First-principles data

## B2 In1 P2 Sb1 [P3m1]
GGA-PBEsol results
lowest optical phonon at the zone centre (negative if imaginary): 58.86 cm⁻¹

## Y2AuAg [Amm2]
r²SCAN results
lowest optical phonon at the zone centre (negative if imaginary): 79.13 cm⁻¹